Calculated properties

1. cubic Hf1 In1 Ni1 Pt1(110) surface in F-43m, 11.3 Å thick layer: MS-PBEl workfunction 4.18 eV
2. YS, (001) film, about 11 Å thick, with Mn for the outermost Y: PBEsol+SOC workfunction 4.31 eV